FrRb₂Ag₃Sb₂ in R3̄m by PBEsol -> lowest optical phonon frequency at Γ (imaginary shown as negative) 34.64 cm-1
Mg₃Cd₂Se₅ in I4̄m2 by HSE06 -> calculated E_gap 2.46 eV
In₅AlP₄As₂ in P3m1 by PET-MAD-S 1.6 (machine-learned potential) -> lowest optical phonon frequency at Γ (imaginary shown as negative) 28.13 cm-1, Tr(κ_L)/3 at 300 K 13.69 W/mK, κ_ph(300 K) perpendicular to the c axis 15.90 W/mK, lattice thermal conductivity in the c direction at 300 K 9.274 W/mK, directionally averaged lattice thermal conductivity at 300 K without isotope scattering 13.72 W/mK
Tl2O2FI in Pmm2 by r2SCAN+D3(BJ) -> a-axis length 3.766 Å, unit cell dimension b 4.182 Å, cell parameter along the c axis 7.583 Å, theoretical density 8.159 g cm⁻³, ⟨d_NN⟩ 2.329 Å, average nearest-neighbor distance around F (CN = 2) 2.271 Å
SrC₂ in C2/m by GW (G0W0@r2SCAN) -> calculated E_gap 4.49 eV
YHOSe in P21/m by OFR2 -> calculated E_gap 2.25 eV
HgSe in R3m, at the lattice parameters of CdSe by r2SCAN -> ⟨d_NN⟩ 2.655 Å, average nearest-neighbor distance at the 4-coordinate Hg site 2.656 Å
TaNiAl in P6̄m2, at the lattice parameters of TaNiGa by OFR2 -> net magnetization 0.04 μ_B/atom
MgBeGe₂Sb₄ in I4̄ by LDA (remark: doubtful: it includes the strain energy of another functional's geometry) -> formation energy from the elements 0.04 eV/atom
Ca₄Nb₂Se₉ in P6₃/m by r2SCAN -> cell volume per atom 28.1 Å3/atom
TiPt₂S₆ in C2/m by rVV10 -> cell volume per atom 20.3 Å3/atom
half-Heusler TiIrAs, under biaxial strain of +1% in the (001) plane, other dimensions fixed by PBEsol -> calculated E_gap 0.69 eV